DFT results

With HISS, we obtain for an O vacancy with 2 N in place of 2 O beside it near the interface of amorphous SiO2 on amorphous InGaZnO4 (model 2) (6.6 Å into the amorphous InGaZnO4 from interface 1) (remark: one site in one model; the defect moves or rebonds away from this site; includes a wider rearrangement of the stack; an unsure charge correction; the same calculation in HSE06 missed its lab check) a (+4/+3) charge transition level above the a-InGaZnO4 VBM of 2.45 eV.
Calculations on H interstitial near the amorphous Al2O3/amorphous InGaZnO4 interface (2.2 Å from interface 2 in a-InGaZnO4, bonded to 1 O for q = +1 and to 1 In for q = -1) with TASK (remark: one site in one model; one charge is only metastable; the glass itself may hold the carrier; the same calculation in HSE06 missed its lab check) yield a (+1/-1) charge transition level above the a-InGaZnO4 VBM of 2.52 eV.